Task: estimate the HSE result for an O substitutional on P next to an In monovacancy in zinc-blende InP (charge -1, spin 1/2, about Cs symmetry, nucleus: P with 3 In at 2.51 to 2.53 Å, 3.98 Å from the atom with the most spin, mean of 2 alike) (remark: the isotropic part lacks core polarization).
Answer: eigenvalue of A(³¹P) closest to zero 60.0 MHz, intermediate-magnitude principal value of the ³¹P hyperfine tensor 60.7 MHz and largest-magnitude eigenvalue of A(³¹P) 83.1 MHz

Task: estimate the HSE result for Fe on Ga's site next to interstitial N in wurtzite GaN [P63mc] (charge 0, spin 2, about Cs symmetry, nucleus: Ga with 4 N at 1.92 to 1.93 Å, 3.34 Å from the atom with the most spin, mean of 2 alike) (remark: the isotropic part lacks core polarization).
Answer: principal value of A(⁶⁹Ga) closest to zero 8.66 MHz, ⁶⁹Ga principal hyperfine coupling constant (second largest in magnitude) 8.99 MHz and largest-magnitude principal value of the ⁶⁹Ga hyperfine tensor 12.4 MHz

Task: estimate the HSE06 ΔSCF on r²SCAN geometries result for an In atom (neighbours O at 2.09, 2.12, 2.14 and 2.22 Å; H at 1.79 Å; nearest metal Zn at 3.03 Å; 1.79 Å from the defect) at an O vacancy with one H 2.5 Å away (charge -1; as H on metal; the missing O was bonded to 2 In, 1 Ga and 1 Zn; the metals nearest to the vacant site are In at 1.8 Å, In at 1.9 Å, Ga at 2.3 Å, Zn at 2.5 Å and Zn at 3.7 Å) in amorphous In-Ga-Zn-O (In:Ga:Zn = 1:3:2) (remark: not checked against measurements; a learned potential made the glass; metals trap two of the electrons, and in HSE06 such forms are almost never as stable as charge +1; without the cell's charged background, about 0.2 eV higher per unit of positive charge).
Answer: XPS chemical shift ΔE_b of the In 3d level relative to its mean in the defect-free film -0.29 eV

Task: estimate the RPBE//r²SCAN+rVV10 result for the etch step *RuF4 + *F → RuF5(g) (the Ru is an adatom, and takes F from the terrace) on Ru(10-10) bearing 1.1 terrace F per nm² (0.92 nm² cell) (remark: not checked against measurements; its electronic state is in doubt; r2SCAN+rVV10's magnetism here may be an artefact).
Answer: ΔE_rxn with the product adsorbed in its lowest-energy form found 0.18 eV